{"compound": "titanium aluminum carbide (Ti3AlC)", "space_group": "Pm-3m, cubic", "system": "+2.25% [110] uniaxial strain", "method": "SCAN", "density of states within about 0.2 eV of the Fermi level [states/eV per atom]": 0.597, "energy relative to the unstrained cell [meV/atom]": 5.623, "uniaxial stress, positive in tension [GPa]": 4.980}
{"compound": "Ruddlesden-Popper Sr2MnO4", "method": "PBEsol", "remark": "not the ground state", "density of states within about 0.2 eV of the Fermi level [states/eV per atom]": 0.187, "spin polarisation near the Fermi level [%]": 99.87, "largest spin moment on one atom [μB]": 2.432, "experiment": "ordered moment = 2.42 μB (K2NiF4 type, for Mn, along c, neutron diffraction)"}
{"compound": "L12 VPt3", "system": "+3% [001] uniaxial strain", "method": "LDA", "density of states within about 0.2 eV of the Fermi level [states/eV per atom]": 1.089, "mean Fermi velocity [10⁵ m/s]": 2.469, "spin polarisation near the Fermi level [%]": 73.46, "largest spin moment on one atom [μB]": 1.279, "energy relative to the unstrained cell [meV/atom]": 10.35, "uniaxial stress, positive in tension [GPa]": 7.917, "experiment": "unstrained VPt3 (phase not stated): ordered moment = 1 μB (for V, 1.7 K, atomically ordered)"}
{"compound": "vanadium tungsten silicide (V3WSi2)", "space_group": "Fmm2, orthorhombic", "method": "HSE12s", "density of states within about 0.2 eV of the Fermi level [states/eV per atom]": 0.413}
{"compound": "Ca-Zn-Ga-Al compound CaZnGa2Al", "space_group": "I-4m2, tetragonal", "method": "LDA", "density of states within about 0.2 eV of the Fermi level [states/eV per atom]": 0.216}
{"compound": "Ti2S2SeTe", "space_group": "P3m1, trigonal", "method": "BEEF-vdW", "density of states within about 0.2 eV of the Fermi level [states/eV per atom]": 0.447, "shear modulus (Hill average) [GPa]": 14.59, "Young's modulus (Hill average) [GPa]": 34.87, "elastic constant C11 [GPa]": 94.27, "elastic constant C12 [GPa]": 20.58, "elastic constant C13 [GPa]": 1.70}
{"compound": "Ba-Ni-Cu compound Ba2NiCu", "space_group": "Amm2, orthorhombic", "method": "AM05", "density of states within about 0.2 eV of the Fermi level [states/eV per atom]": 0.860, "mean Fermi velocity [10⁵ m/s]": 2.995}
{"compound": "Sr-La compound SrLa", "space_group": "P-6m2, hexagonal", "system": "in the unit cell of CaLa", "method": "r2SCAN", "density of states within about 0.2 eV of the Fermi level [states/eV per atom]": 1.577, "mean Fermi velocity [10⁵ m/s]": 2.498, "Drude plasma energy (mean over directions) [eV]": 2.934, "Drude plasma energy (in the basal plane) [eV]": 2.763, "Drude plasma energy (along c) [eV]": 3.248, "resistivity times mean free path, ρλ (mean over directions) [10⁻¹⁶ Ω m²]": 17.09}
{"compound": "CoNiCd2", "space_group": "P4/mmm", "method": "PBEsol", "density of states within about 0.2 eV of the Fermi level [states/eV per atom]": 0.814, "mean Fermi velocity [10⁵ m/s]": 2.486, "shear modulus (Hill average) [GPa]": 54.84, "Young's modulus (Hill average) [GPa]": 145.9, "elastic constant C11 [GPa]": 248.5, "elastic constant C12 [GPa]": 52.55}
{"compound": "Ta-Co-In compound TaCo2In", "space_group": "Fm-3m, cubic", "system": "in the unit cell of TaRu2In", "method": "r²SCAN+rVV10", "density of states within about 0.2 eV of the Fermi level [states/eV per atom]": 0.341, "mean Fermi velocity [10⁵ m/s]": 3.622, "spin polarisation near the Fermi level [%]": 23.85, "largest spin moment on one atom [μB]": 1.278}
{"compound": "Ca-Ag-Zn compound CaAg2Zn2", "space_group": "I4/mmm, tetragonal", "method": "HSE06", "density of states within about 0.2 eV of the Fermi level [states/eV per atom]": 0.360, "shear modulus (Hill average) [GPa]": 16.81, "Young's modulus (Hill average) [GPa]": 45.73, "elastic constant C11 [GPa]": 63.39, "elastic constant C12 [GPa]": 42.48, "elastic constant C13 [GPa]": 51.73}
{"compound": "tungsten molybdenum carbide (WMo2C3)", "space_group": "Amm2, orthorhombic", "method": "HSE12s", "density of states within about 0.2 eV of the Fermi level [states/eV per atom]": 0.145}
{"compound": "211 MAX phase V2AlC", "system": "+4.5% [1-100] uniaxial strain", "method": "HSE06", "density of states within about 0.2 eV of the Fermi level [states/eV per atom]": 0.443, "energy relative to the unstrained cell [meV/atom]": 20.68, "uniaxial stress, positive in tension [GPa]": 12.34}
{"compound": "NbCo4Ag", "space_group": "F-43m", "method": "LDA", "density of states within about 0.2 eV of the Fermi level [states/eV per atom]": 1.401, "spin polarisation near the Fermi level [%]": -55.04, "largest spin moment on one atom [μB]": 0.794}
{"compound": "Ti-Nb-Mo-Cu compound TiNbMoCu", "space_group": "F-43m, cubic", "system": "under biaxial strain of -0.5% in the (001) plane", "method": "WC", "density of states within about 0.2 eV of the Fermi level [states/eV per atom]": 1.003, "mean Fermi velocity [10⁵ m/s]": 3.361}
{"compound": "Fe-Pt-Ni compound FePtNi2", "space_group": "P4/mmm, tetragonal", "method": "r²SCAN+SOC", "density of states within about 0.2 eV of the Fermi level [states/eV per atom]": 0.579, "largest spin moment on one atom [μB]": 3.313, "largest orbital moment on one atom, in size [μB]": 0.074}
{"compound": "La-Sc-Ni-Al compound LaScNi2Al4", "space_group": "Amm2, orthorhombic", "method": "r²SCAN-L", "density of states within about 0.2 eV of the Fermi level [states/eV per atom]": 0.627}
{"compound": "SrMgZnGa2", "space_group": "I-4m2", "system": "at 2 GPa", "method": "HSE06", "density of states within about 0.2 eV of the Fermi level [states/eV per atom]": 0.375}
{"compound": "La4Pd2Zn2BC", "space_group": "I4/mmm", "system": "-1.2% uniaxial strain along [100]", "method": "optB88-vdW", "density of states within about 0.2 eV of the Fermi level [states/eV per atom]": 0.684}
{"compound": "Si2GeSn", "space_group": "Pmm2", "method": "PBEsol", "density of states within about 0.2 eV of the Fermi level [states/eV per atom]": 0.121}
{"compound": "Mg2Ni3Si Laves phase", "method": "PBEsol", "density of states within about 0.2 eV of the Fermi level [states/eV per atom]": 0.392}
{"compound": "ZrW2C", "space_group": "P63/mmc", "method": "LDA", "density of states within about 0.2 eV of the Fermi level [states/eV per atom]": 0.758}
{"compound": "Nb3Rh", "space_group": "Pm-3n", "system": "+1.5% biaxial strain in the (001) plane", "method": "AM05", "density of states within about 0.2 eV of the Fermi level [states/eV per atom]": 0.776, "energy relative to the unstrained cell [meV/atom]": 10.28, "mean in-plane stress, positive in tension [GPa]": 6.508}
{"compound": "Mn-Fe-Al compound MnFeAl2", "space_group": "P4/mmm, tetragonal", "system": "under biaxial strain of -1% in the (100) plane", "method": "LDA", "density of states within about 0.2 eV of the Fermi level [states/eV per atom]": 0.872, "mean Fermi velocity [10⁵ m/s]": 2.614, "spin polarisation near the Fermi level [%]": -48.72, "largest spin moment on one atom [μB]": 1.972}
{"compound": "scandium indium bismuth oxide (ScInBiO2)", "space_group": "I4mm, tetragonal", "system": "under biaxial strain of -2.4% in the (001) plane", "method": "rMS-RPBEl", "density of states within about 0.2 eV of the Fermi level [states/eV per atom]": 0.204, "energy relative to the unstrained cell [meV/atom]": 13.47, "mean in-plane stress, positive in tension [GPa]": -4.736}
{"compound": "Mg-Cd-Pt-In compound MgCdPt2In2", "space_group": "P-4m2, tetragonal", "system": "under biaxial strain of -2% in the (001) plane", "method": "HSE06", "density of states within about 0.2 eV of the Fermi level [states/eV per atom]": 0.423, "mean in-plane stress, positive in tension [GPa]": -0.600}
{"compound": "Ta3VC2Si2", "space_group": "Pm, monoclinic", "method": "AM05", "remark": "doubtful: the average over energy may be far from the value at the Fermi level itself, and can even change the other way", "density of states within about 0.2 eV of the Fermi level [states/eV per atom]": 0.495}
{"compound": "rhodium cadmium antimonide (Rh3Cd2Sb)", "space_group": "P-3m1, trigonal", "system": "in the unit cell of Rh3Zn2Sb", "method": "r²SCAN-L", "density of states within about 0.2 eV of the Fermi level [states/eV per atom]": 0.569}
{"compound": "Ti3Au2NiInAl2", "space_group": "Amm2, orthorhombic", "method": "r2SCAN", "density of states within about 0.2 eV of the Fermi level [states/eV per atom]": 0.727}
{"compound": "TiAl3-type TaPt3", "method": "r²SCAN+rVV10", "density of states within about 0.2 eV of the Fermi level [states/eV per atom]": 0.354, "mean Fermi velocity [10⁵ m/s]": 5.686}
{"compound": "YCuMnGe2", "space_group": "I-4m2", "method": "PBEsol+SOC", "density of states within about 0.2 eV of the Fermi level [states/eV per atom]": 0.530, "largest spin moment on one atom [μB]": 2.894, "largest orbital moment on one atom, in size [μB]": 0.014}
{"compound": "LuCuSn", "space_group": "P63/mmc", "method": "PBEsol", "density of states within about 0.2 eV of the Fermi level [states/eV per atom]": 0.394}